| formula | symmetry | functional | shear modulus [GPa] | Young's modulus [GPa] |
|---|---|---|---|---|
| CrTiO5 | Pnma | r2SCAN | 31 | 74 |
| RbSrAuTe | P4/mmm | r2SCAN+rVV10 | 13 | 32 |
| Mg2Ni12P7 | P-6 | r2SCAN | 45 | 125 |
| CsMn<sub>2</sub>Se<sub>3</sub> | Cmcm | r2SCAN+rVV10 | 12 | 30 |
| MgSi<sub>7</sub>P<sub>2</sub> | I-4m2 | r2SCAN | 52 | 131 |
| Y<sub>3</sub>Ge<sub>4</sub>Br | Pmmn | r2SCAN+rVV10 | 49 | 118 |
| NiTi(PO<sub>4</sub>)<sub>2</sub> | C2/m | r2SCAN | 72 | 174 |
| GaTiW<sub>3</sub>Si<sub>8</sub>N<sub>16</sub> | P-6m2 | r2SCAN | 53 | 137 |
| Cr<sub>4</sub>ZrN<sub>5</sub> | P6<sub>3</sub>/mmc | r2SCAN | 185 | 451 |
| NaW<sub>3</sub>Se<sub>3</sub> | P6<sub>3</sub>/m | r2SCAN+rVV10 | 25 | 64 |
| Fe12CN2 | C2/c | r2SCAN | 75 | 195 |
| Cs<sub>2</sub>Sc<sub>6</sub>Se<sub>9</sub> | P-31m | r2SCAN | 25 | 62 |
| Zr<sub>4</sub>SiC<sub>3</sub> | P6<sub>3</sub>/mmc | r2SCAN | 134 | 323 |
| ScZr<sub>2</sub>Al | I4/mmm | r2SCAN | 46 | 116 |
| AgAuSc<sub>2</sub>O<sub>4</sub> | Pmmn | r2SCAN | 43 | 118 |
| FeOF | Pnma | r2SCAN+U | 39 | 103 |